We ran DFT-PBE on vacancy-ordered double perovskite rubidium hexachlorotellurate and found that its a is 10.52 Å, its density ρ is 2.915 g/cm^3 and its mean nearest-neighbour (NN) spacing is 2.818 Å. As measured, it has a = 10.25 Å (K2PtCl6 type (J1_1)) and a density of 3.144 g/cm³ (K2PtCl6 type, 298 K, under toluene, pycnometry).
We ran DFT-PBEsol on monoclinic CdMnSeTe in Cm, monoclinic (-0.75% uniaxial strain along [100]) and found that its a is 7.342 Å, its lattice constant b is 4.362 Å, its cell length c is 7.522 Å, its density ρ is 5.440 g/cm^3, its mean nearest-neighbour (NN) spacing is 2.554 Å and its shortest Cd–neighbor distance in the first coordination shell is 2.638 Å.
We ran DFT-r2SCAN on cubic BaSrHfZrO6 in F-43m, cubic and found that its a is 8.315 Å, its density ρ is 6.825 g/cm^3, its mean nearest-neighbour (NN) spacing is 2.244 Å, its shortest Sr–neighbor distance in the first coordination shell is 2.940 Å and its longest Sr bond length in the first coordination shell is 2.940 Å.
We ran DFT-PBE on monoclinic InGa3Al2P6 in Cm, monoclinic (+0.8% biaxial strain in the (100) plane) and found that its a is 20.46 Å, its lattice constant b is 3.975 Å, its cell length c is 6.887 Å, its density ρ is 3.548 g/cm^3, its mean nearest-neighbour (NN) spacing is 2.398 Å and its shortest Al–neighbor distance in the first coordination shell is 2.357 Å.
We ran DFT-PBEsol on MgPbO2 in P4/nmm (+0.8% uniaxial strain along [001]) and found that its a is 3.977 Å, its cell length c is 9.176 Å, its density ρ is 6.028 g/cm^3, its mean nearest-neighbour (NN) spacing is 2.155 Å, its shortest Mg–neighbor distance in the first coordination shell is 1.990 Å and its longest Mg bond length in the first coordination shell is 1.990 Å.
We ran DFT-PBE on monoclinic Pt3NiGe2Si2 in Pm, monoclinic and found that its a is 5.642 Å, its lattice constant b is 3.609 Å, its cell length c is 6.038 Å, its density ρ is 11.42 g/cm^3, its mean nearest-neighbour (NN) spacing is 2.425 Å and its lattice parameter β (conventional cell) is 90.14 deg.
When trigonal SiGe in P-3m1, trigonal is calculated with DFT-PBE, the a is 3.952 Å, the cell length c is 19.58 Å, the density ρ is 3.789 g/cm^3, the mean nearest-neighbour (NN) spacing is 2.423 Å, the shortest Si–neighbor distance in the first coordination shell is 2.404 Å and the longest Si bond length in the first coordination shell is 2.450 Å.
When monoclinic MgPbGe2N4 in Cm, monoclinic (at 2.5 GPa) is calculated with DFT-PBE, the a is 9.169 Å, the lattice constant b is 5.629 Å, the cell length c is 5.225 Å, the density ρ is 6.419 g/cm^3, the mean nearest-neighbour (NN) spacing is 1.934 Å and the shortest Pb–neighbor distance in the first coordination shell is 2.309 Å.
We ran DFT-r2SCAN on tetragonal Ta3Si5 in P4/mmm, tetragonal (at 15 GPa) and found that its a is 3.901 Å, its cell length c is 7.269 Å, its density ρ is 10.26 g/cm^3, its mean nearest-neighbour (NN) spacing is 2.653 Å, its shortest Ta–neighbor distance in the first coordination shell is 2.640 Å and its longest Ta bond length in the first coordination shell is 2.758 Å.
We ran DFT-PBE on trigonal CoAu2InSb in P3m1, trigonal and found that its a is 4.473 Å, its cell length c is 6.203 Å, its density ρ is 10.65 g/cm^3 and its mean nearest-neighbour (NN) spacing is 2.745 Å.
When tetragonal FePt3 in P4/mmm, tetragonal (+0.8% uniaxial strain along [001]) is calculated with DFT-PBEsol, the a is 3.855 Å, the cell length c is 3.856 Å, the density ρ is 18.58 g/cm^3, the mean nearest-neighbour (NN) spacing is 2.726 Å, the shortest Pt–neighbor distance in the first coordination shell is 2.726 Å and the longest Pt bond length in the first coordination shell is 2.726 Å. In experiments on unstrained FePt3 (isoferroplatinum, Pm-3m), the density is 18.42 g/cm³ (calculated from X-ray cell).
When Sn2GeSiO8 in C2 (+1.5% biaxial strain in the (100) plane) is calculated with DFT-PBEsol, the a is 6.967 Å, the lattice constant b is 7.133 Å, the cell length c is 7.783 Å, the density ρ is 4.002 g/cm^3, the mean nearest-neighbour (NN) spacing is 1.741 Å and the shortest O–neighbor distance in the first coordination shell is 1.639 Å.
We ran r²SCAN+D3(BJ) on tetragonal Na5PF2 in P4/mmm, tetragonal (at 9 GPa) and found that its a is 4.263 Å, its cell length c is 6.712 Å, its density ρ is 2.504 g/cm^3, its mean nearest-neighbour (NN) spacing is 2.229 Å, its shortest Na–neighbor distance in the first coordination shell is 2.137 Å and its longest Na bond length in the first coordination shell is 2.159 Å.
We ran DFT-PBE on orthorhombic TiWO5 in Pmn2_1, orthorhombic (-0.5% biaxial strain in the (001) plane) and found that its a is 3.783 Å, its lattice constant b is 3.920 Å, its cell length c is 12.71 Å, its density ρ is 5.494 g/cm^3, its mean nearest-neighbour (NN) spacing is 1.806 Å and its shortest W–neighbor distance in the first coordination shell is 1.760 Å.
When delta-hafnium mononitride (at 1.5 GPa) is calculated with DFT-PBEsol, the a is 4.489 Å, the density ρ is 14.13 g/cm^3, the mean nearest-neighbour (NN) spacing is 2.245 Å, the shortest N–neighbor distance in the first coordination shell is 2.245 Å, the longest N bond length in the first coordination shell is 2.245 Å and the relative volume variation is -0.515 %. Experiment gives HfN (cubic, Fm-3m) at ambient pressure a density of 13.8 g/cm³ (298 K). Experiment gives HfN (fcc, Fm-3m) at ambient pressure a = 4.52 Å.
We ran DFT-PBEsol on monoclinic Ga3AlO6 in Cm, monoclinic (-1% biaxial strain in the (010) plane) and found that its a is 12.03 Å, its lattice constant b is 3.024 Å, its cell length c is 5.717 Å, its density ρ is 5.468 g/cm^3, its mean nearest-neighbour (NN) spacing is 1.847 Å and its shortest O–neighbor distance in the first coordination shell is 1.823 Å.
We ran DFT-PBE on orthorhombic MgZnF4 in Cmmm, orthorhombic and found that its a is 6.702 Å, its lattice constant b is 6.725 Å, its cell length c is 3.134 Å, its density ρ is 3.895 g/cm^3 and its mean nearest-neighbour (NN) spacing is 2.025 Å.
When orthorhombic MoIrSiGe in Pmm2, orthorhombic (at 9 GPa) is calculated with DFT-r2SCAN, the a is 2.996 Å, the lattice constant b is 4.239 Å, the cell length c is 12.78 Å, the density ρ is 11.94 g/cm^3, the mean nearest-neighbour (NN) spacing is 2.572 Å and the shortest Si–neighbor distance in the first coordination shell is 2.552 Å.
We ran DFT-PBEsol on tetragonal Pb3S2Se in I4/mmm, tetragonal (-0.5% biaxial strain in the (001) plane) and found that its a is 4.204 Å, its cell length c is 17.92 Å, its density ρ is 8.018 g/cm^3, its mean nearest-neighbour (NN) spacing is 2.945 Å, its shortest Se–neighbor distance in the first coordination shell is 2.973 Å and its longest Se bond length in the first coordination shell is 3.044 Å.
We ran PBE+U on orthorhombic Cs2Cr2P2O7 in Imm2, orthorhombic and found that its a is 5.368 Å, its lattice constant b is 10.61 Å and its cell length c is 9.384 Å.
When tetragonal Mn2GaAl2Ge in P4mm, tetragonal (+0.8% biaxial strain in the (001) plane) is calculated with DFT-PBE, the a is 3.904 Å, the cell length c is 6.005 Å, the density ρ is 5.556 g/cm^3, the mean nearest-neighbour (NN) spacing is 2.566 Å, the shortest Ga–neighbor distance in the first coordination shell is 2.565 Å and the longest Ga bond length in the first coordination shell is 2.761 Å.
We ran DFT-PBEsol on GaAl3N4 in P-4m2 (at 15 GPa) and found that its a is 3.053 Å, its cell length c is 8.596 Å, its density ρ is 4.284 g/cm^3, its mean nearest-neighbour (NN) spacing is 1.860 Å, its shortest N–neighbor distance in the first coordination shell is 1.851 Å and its longest N bond length in the first coordination shell is 1.901 Å.
When silicon-XII is calculated with DFT-PBE, the a is 9.442 Å, the cell length c is 5.662 Å, the density ρ is 2.561 g/cm^3, the mean nearest-neighbour (NN) spacing is 2.367 Å, the shortest Si–neighbor distance in the first coordination shell is 2.363 Å and the longest Si bond length in the first coordination shell is 2.424 Å. In experiments on Si (amorphous), the density is 2.3 g/cm³ (298 K).
We ran DFT-PBEsol on trigonal PtCo2Ni in P3m1, trigonal (-2.4% uniaxial strain along [1-100]) and found that its a is 2.556 Å, its cell length c is 8.176 Å, its density ρ is 13.12 g/cm^3, its mean nearest-neighbour (NN) spacing is 2.444 Å, its shortest Ni–neighbor distance in the first coordination shell is 2.429 Å and its longest Ni bond length in the first coordination shell is 2.663 Å.